Calculated properties

InGaZnO4 in the amorphous state, Zn atom (bonded to 4 O; 2.76 Å from the defect) at interstitial H (charge +1; as a hydroxyl; nearest metals Ga at 2.5 Å, In at 2.6 Å, In at 2.8 Å, Zn at 2.8 Å and Ga at 2.8 Å) / HSE06 on r2SCAN geometries (remark: such values missed their lab check; a learned potential made the glass) / C_Q(⁶⁷Zn): -29.4 MHz